## clean Ru(0001), reaction HfCl4 → HfCl3* + Cl* at a full inhibitor layer of hexanethiol (bound by HexSH → C6H13S* + ½ H2; 5.7 per nm²), less one molecule per cell,, supercell area of 1.57 nm²
optB88-vdW//r2SCAN+rVV10 results
remark: not checked against measurements; the inhibitors move aside, over an unknown barrier
E(adsorbed products) − E(separated reactants): -0.86 eV